First-principles data

formula, space group, system, functional, result
potassium silver platinum fluoride (KAgPtF₆), "P312, No. 149", -1% biaxial strain in the (0001) plane, r²SCAN, spectral reflectance at 589 nm 8.278 %; index of refraction at 589 nm 1.808; absorption index k at 589 nm 0.004; index of refraction at 193 nm 1.427; absorption index k at 193 nm 0.785
Na₃TaSeTe₃, "R3m, No. 160", -, PBEsol, density 4.995 g cm⁻³; mean distance to the closest neighbouring atom 2.716 angstrom; lattice parameter along the a axis 11.29 angstrom; c 6.436 angstrom; average Na-site bond length (5 nearest neighbors) 3.232 angstrom